Computed values

Formula & System & Theory & Remark & Oxygen-17 quadrupolar coupling C_Q [MHz] \\
\hline
amorphous InGaZnO4 (cooled at 3 K/ps) & O atom (bonded to 1 In, 1 Ga and 2 Zn at 1.83 to 2.12 Å), defect-free, quenched sample 1 & r²SCAN with semicore states & such values missed their lab check; a learned potential made the glass & -2.99 \\